An O atom (neighbours Zn at 1.91 Å (which has 4 O), In at 2.09 Å (5 O), In at 2.10 Å (5 O); 1.72 Å from the defect) at an O vacancy (charge +2; the missing O was bonded to 3 In and 1 Zn; nearest metals Zn at 2.4 Å, In at 2.4 Å, In at 2.5 Å, In at 2.7 Å and In at 2.9 Å) in a-InGaZnO (In:Ga:Zn = 1:3:6) was studied in r2SCAN with a full core hole (remark: such values missed their lab check; a learned potential made the glass; includes a lasting rearrangement of the glass), where its O K-edge absorption onset shift relative to the same atom without the defect equals -0.64 eV and its defect-induced shift of the same atom's O K-edge absorption centroid equals 0.42 eV.
Within LAK with a full core hole on r2SCAN geometries, an O atom (neighbours Ga at 1.87 Å (which has 4 O), Ga at 1.88 Å (5 O), Ga at 1.89 Å (4 O); 2.45 Å from the defect) at an O vacancy (charge 0; the missing O was bonded to 2 Ga and 1 Zn; nearest metals Ga at 1.3 Å, Zn at 1.8 Å, Ga at 2.4 Å, Ga at 2.9 Å and Zn at 3.5 Å) in Ga-Zn-O in the amorphous phase (Ga:Zn at. ratio 5:1) (remark: such values missed their lab check; a learned potential made the glass) is found to have an O K-edge absorption onset shift relative to the same atom without the defect of -0.38 eV and a defect-induced shift of the same atom's O K-edge absorption centroid of -0.19 eV.
Within r2SCAN with a full core hole, an O atom (neighbours In at 2.07 Å (which has 5 O), In at 2.07 Å (6 O), In at 2.26 Å (6 O), In at 2.48 Å (6 O); 2.74 Å from the defect) at an O vacancy (charge +2; the missing O was bonded to 1 In and 2 Zn; nearest metals In at 2.2 Å, Zn at 2.3 Å, Zn at 2.5 Å, In at 3.2 Å and In at 3.7 Å) in In-Zn-O in the amorphous phase (In:Zn at. ratio 5:1) (remark: such values missed their lab check; a learned potential made the glass) is found to have an O K-edge absorption onset shift relative to the same atom without the defect of -0.66 eV and a defect-induced shift of the same atom's O K-edge absorption centroid of -0.09 eV.
An O atom (of a hydroxyl; neighbours Ga at 1.88 Å (which has 5 O), In at 2.21 Å (6 O); H at 0.971 Å; 0.97 Å from the defect) at interstitial H (charge +1; as a hydroxyl; nearest metals Ga at 2.4 Å, In at 2.4 Å, Zn at 2.5 Å, Ga at 2.6 Å and Ga at 2.9 Å) in a-InGaZnO (In:Ga:Zn = 2:3:1) was studied in LAK with a full core hole on r2SCAN geometries (remark: such values missed their lab check; a learned potential made the glass), where its O K-edge absorption onset shift relative to the same atom without the defect equals 2.06 eV and its defect-induced shift of the same atom's O K-edge absorption centroid equals 0.67 eV.
Within r2SCAN with half a core hole, an O atom (of a hydroxyl; neighbours Ga at 1.94 Å (which has 5 O), Ga at 1.95 Å (5 O); H at 0.969 Å; 0.97 Å from the defect) at interstitial H (charge +1; as a hydroxyl; nearest metals Ga at 2.5 Å, Ga at 2.6 Å, Ga at 2.6 Å, Ga at 3.1 Å and Ga at 3.2 Å) in a-InGaZnO (In:Ga:Zn = 1:4:1) (remark: such values missed their lab check; a learned potential made the glass) is found to have an O K-edge absorption onset shift relative to the same atom without the defect of 1.18 eV and a defect-induced shift of the same atom's O K-edge absorption centroid of 0.89 eV.
Within r2SCAN with a full core hole, an O atom (neighbours Ga at 1.81 Å (which has 4 O), In at 2.08 Å (5 O), In at 2.26 Å (5 O); 2.54 Å from the defect) at an O vacancy (charge 0; the missing O was bonded to 2 In and 1 Ga; nearest metals Ga at 1.5 Å, In at 1.8 Å, In at 2.3 Å, Ga at 3.4 Å and Ga at 3.4 Å) in In-Ga-O in the amorphous phase (In:Ga at. ratio 1:2) (remark: such values missed their lab check; a learned potential made the glass) is found to have an O K-edge absorption onset shift relative to the same atom without the defect of -0.49 eV and a defect-induced shift of the same atom's O K-edge absorption centroid of -0.27 eV.
Within r2SCAN with a full core hole, an O atom (of a hydroxyl; neighbours Ga at 1.87 Å (which has 4 O), Ga at 2.22 Å (5 O); H at 0.969 Å; 0.97 Å from the defect) at interstitial H (charge +1; as a hydroxyl; nearest metals Ga at 2.4 Å, Ga at 2.7 Å, Ga at 3.1 Å, Ga at 3.3 Å and Ga at 3.3 Å) in glassy Ga2O3 (remark: such values missed their lab check; a learned potential made the glass) is found to have an O K-edge absorption onset shift relative to the same atom without the defect of 1.03 eV and a defect-induced shift of the same atom's O K-edge absorption centroid of 0.74 eV.
Within r2SCAN with a full core hole, an O atom (neighbours Zn at 2.02 Å (which has 4 O), Zn at 2.02 Å (4 O), Zn at 2.05 Å (4 O), In at 2.15 Å (5 O); 1.66 Å from the defect) at an O vacancy (charge +2; the missing O was bonded to 1 In and 3 Zn; nearest metals Zn at 1.8 Å, In at 2.5 Å, Zn at 2.5 Å, Zn at 2.6 Å and In at 3.3 Å) in amorphous In-Zn oxide (In:Zn = 1:2) (remark: such values missed their lab check; a learned potential made the glass; includes a lasting rearrangement of the glass) is found to have an O K-edge absorption onset shift relative to the same atom without the defect of -0.25 eV and a defect-induced shift of the same atom's O K-edge absorption centroid of -0.20 eV.
Within r2SCAN with a full core hole, an O atom (of a hydroxyl; neighbours Zn at 2.07 Å (which has 4 O), In at 2.13 Å (6 O), In at 2.19 Å (5 O); H at 0.998 Å; 1.0 Å from the defect) at interstitial H (charge +1; as a hydroxyl; nearest metals Zn at 2.4 Å, Zn at 2.4 Å, In at 2.5 Å, In at 2.6 Å and Ga at 2.7 Å) in a-InGaZnO (In:Ga:Zn = 2:1:2) (remark: such values missed their lab check; a learned potential made the glass) is found to have an O K-edge absorption onset shift relative to the same atom without the defect of 2.18 eV and a defect-induced shift of the same atom's O K-edge absorption centroid of 1.37 eV.
Within r2SCAN with half a core hole, an O atom (neighbours Zn at 1.97 Å (which has 4 O), In at 2.20 Å (5 O), In at 2.27 Å (7 O), In at 2.37 Å (6 O); 2.76 Å from the defect) at an O vacancy (charge +2; the missing O was bonded to 3 In; nearest metals In at 2.1 Å, In at 2.6 Å, In at 3.4 Å, In at 3.5 Å and In at 3.5 Å) in In-Zn-O in the amorphous phase (In:Zn at. ratio 2:1) (remark: such values missed their lab check; a learned potential made the glass) is found to have an O K-edge absorption onset shift relative to the same atom without the defect of -0.43 eV and a defect-induced shift of the same atom's O K-edge absorption centroid of -0.19 eV.
Within r2SCAN with a full core hole, an O atom (of a hydroxyl; neighbours Ga at 1.89 Å (which has 4 O), In at 2.33 Å (6 O), In at 2.35 Å (6 O); H at 1.003 Å; 1.0 Å from the defect) at interstitial H (charge +1; as a hydroxyl; nearest metals Ga at 2.3 Å, In at 2.4 Å, Ga at 2.6 Å, In at 3.0 Å and In at 3.4 Å) in In-Ga-O in the amorphous phase (In:Ga at. ratio 2:1) (remark: such values missed their lab check; a learned potential made the glass) is found to have an O K-edge absorption onset shift relative to the same atom without the defect of 1.71 eV and a defect-induced shift of the same atom's O K-edge absorption centroid of 0.88 eV.
An O atom (neighbours Ga at 1.88 Å (which has 4 O), Ga at 1.91 Å (4 O), In at 2.29 Å (5 O); 2.28 Å from the defect) at an O vacancy (charge +2; the missing O was bonded to 2 In and 1 Ga; nearest metals In at 1.9 Å, In at 2.5 Å, Ga at 2.7 Å, Ga at 3.4 Å and In at 3.8 Å) in low-density non-crystalline InGaZnO4 (mass density 4.75 g/cm³) was studied in LAK with a full core hole on r2SCAN geometries (remark: such values missed their lab check; a learned potential made the glass), where its O K-edge absorption onset shift relative to the same atom without the defect equals -0.58 eV and its defect-induced shift of the same atom's O K-edge absorption centroid equals -0.33 eV.
Within r2SCAN with a full core hole, an O atom (neighbours Zn at 1.89 Å (which has 4 O), Zn at 1.96 Å (4 O), In at 2.14 Å (5 O); 2.31 Å from the defect) at an O vacancy (charge +2; the missing O was bonded to 2 In and 2 Zn; nearest metals Zn at 2.3 Å, In at 2.3 Å, In at 2.3 Å, Zn at 2.8 Å and Zn at 3.2 Å) in a-InGaZnO (In:Ga:Zn = 1:1:2) (remark: such values missed their lab check; a learned potential made the glass) is found to have an O K-edge absorption onset shift relative to the same atom without the defect of -0.39 eV and a defect-induced shift of the same atom's O K-edge absorption centroid of -0.02 eV.
An O atom (neighbours Ga at 1.85 Å (which has 4 O), Zn at 1.93 Å (4 O), Zn at 1.96 Å (4 O); 3.1 Å from the defect) at an O vacancy (charge 0; the missing O was bonded to 4 Zn; nearest metals Zn at 1.6 Å, Zn at 1.7 Å, Zn at 1.9 Å, Zn at 2.4 Å and Zn at 3.1 Å) in Ga-Zn-O in the amorphous phase (Ga:Zn at. ratio 1:5) was studied in r2SCAN with half a core hole (remark: such values missed their lab check; a learned potential made the glass), where its O K-edge absorption onset shift relative to the same atom without the defect equals -0.27 eV and its defect-induced shift of the same atom's O K-edge absorption centroid equals 0.24 eV.
An O atom (neighbours Ga at 1.85 Å (which has 4 O), Ga at 1.86 Å (5 O), Zn at 2.00 Å (4 O); 1.65 Å from the defect) at an O vacancy (charge +2; the missing O was bonded to 2 Ga and 1 Zn; nearest metals Zn at 1.8 Å, Ga at 2.0 Å, Ga at 2.4 Å, Ga at 3.0 Å and Zn at 3.2 Å) in Ga-Zn-O in the amorphous phase (Ga:Zn at. ratio 1:1) was studied in r2SCAN with a full core hole (remark: such values missed their lab check; a learned potential made the glass), where its O K-edge absorption onset shift relative to the same atom without the defect equals 0.14 eV and its defect-induced shift of the same atom's O K-edge absorption centroid equals 0.08 eV.
An O atom (neighbours Zn at 1.91 Å (which has 4 O), Zn at 1.93 Å (4 O), Zn at 1.96 Å (4 O); 3.11 Å from the defect) at an O vacancy (charge +2; the missing O was bonded to 2 In and 2 Zn; nearest metals Zn at 1.8 Å, In at 2.6 Å, Zn at 2.6 Å, In at 2.7 Å and In at 3.4 Å) in a-InGaZnO (In:Ga:Zn = 2:1:3) was studied in r2SCAN with a full core hole (remark: such values missed their lab check; a learned potential made the glass; includes a lasting rearrangement of the glass), where its O K-edge absorption onset shift relative to the same atom without the defect equals -0.49 eV and its defect-induced shift of the same atom's O K-edge absorption centroid equals -0.09 eV.
Within r2SCAN with a full core hole, an O atom (neighbours Ga at 1.86 Å (which has 4 O), In at 2.16 Å (5 O), In at 2.46 Å (6 O); 2.06 Å from the defect) at an O vacancy (charge +2; the missing O was bonded to 2 In and 1 Ga; nearest metals Ga at 2.1 Å, In at 2.4 Å, In at 2.4 Å, In at 3.5 Å and Ga at 3.7 Å) in a-InGaZnO (In:Ga:Zn = 3:2:1) (remark: such values missed their lab check; a learned potential made the glass) is found to have an O K-edge absorption onset shift relative to the same atom without the defect of -0.67 eV and a defect-induced shift of the same atom's O K-edge absorption centroid of -0.17 eV.